gaseous RhFCl2, name: dichlorofluororhodium | r²SCAN-D4//ωB97X-D3(BJ) (remark: not checked against measurements) | vertical IE 10.07 eV | vertical EA 3.14 eV
gaseous SiCl2(C2H4), name: dichloro(ethylene)silicon | B2GP-PLYP-D3(BJ)//ωB97X-D3(BJ) (remark: not checked against measurements) | vertical IE 9.44 eV | adiabatic ionization potential 8.49 eV | AEA (anion rearranges) 0.65 eV | vertical detachment energy of the isomerized anion 2.70 eV
gaseous SiH3(OCH2CF3), name: (2,2,2-trifluoroethoxy)silane | PBE0-D3(BJ)//ωB97X-D3(BJ) (remark: not checked against measurements) | vertical IE 10.83 eV | adiabatic ionization energy (cation is a weakly bound complex of fragments) 10.31 eV
gaseous Pt(OAc), name: (acetato)platinum | PBE0-D3(BJ)//ωB97X-D3(BJ) (remark: not checked against measurements) | vertical IE 8.50 eV | adiabatic ionization potential 8.01 eV | vertical EA 1.48 eV | AEA (anion rearranges) 2.07 eV | vertical detachment energy of the isomerized anion 2.60 eV
gaseous H2S, name: hydrogen sulfide | r²SCAN-D4//ωB97X-D3(BJ) (remark: this method's mean absolute error is over its lab check's limit) | vertical IE 10.32 eV
gaseous La(tBu)Cl2, name: (tert-butyl)dichlorolanthanum | r²SCAN-D4//ωB97X-D3(BJ) (remark: not checked against measurements) | vertical IE 7.52 eV | adiabatic IP (cation undergoes rearrangement) 6.70 eV | vertical EA 1.00 eV | adiabatic EA 1.10 eV | anion VDE 1.16 eV
gaseous RhF2, name: rhodium difluoride | B2GP-PLYP-D3(BJ)//ωB97X-D3(BJ) (remark: not checked against measurements) | vertical IE 10.99 eV | adiabatic ionization potential 10.76 eV | vertical EA 2.51 eV | adiabatic EA 2.64 eV | anion VDE 2.87 eV
gaseous SnMe3(CF3), name: trimethyl(trifluoromethyl)tin | PBE0-D3(BJ)//ωB97X-D3(BJ) (remark: not checked against measurements) | vertical IE 9.99 eV | adiabatic ionization potential 8.83 eV